DFT results

With r²SCAN+rVV10, we obtain for gadolinium-doped HfO2, antipolar orthorhombic phase (Pbca), 6.25% of cation sites doped, 1.56% of oxygen sites vacant as compensation (Hf30Gd2O63 SQS supercell, one configuration, matched to the polar phase's (001) plane at 0% biaxial strain, own lowest-energy orientation) (remark: not checked against measurements; 4f levels left out) a calculated E_gap (counting any defect levels) of 4.50 eV. With HSE06 on r²SCAN+rVV10 geometries, we obtain for an SnS-type monolayer of Si2SeTe (Si and Se above, Si and Te below) (relaxed from a polar start) (remark: not checked against measurements; another form is lower than the polar one) a calculated E_gap of 0.95 eV. With HSE06 on r²SCAN+rVV10 geometries, we obtain for a bilayer of PtSSe (Se-Pt-S from the bottom) on ZrS2 in AbC BcA stacking (sites lettered from the bottom, anions in capitals, strained to a common lattice) (remark: not checked against measurements) a calculated E_gap of 1.08 eV. Calculations on polar orthorhombic HfO2 (Pca2₁) with N on 3.12% of anion sites, charge-compensated by vacancies on 1.56% of O sites ((111)-oriented film, 0% biaxial strain, Hf32O61N2 supercell) with PBEsol (remark: not checked against measurements) yield a calculated E_gap (counting any defect levels) of 3.41 eV.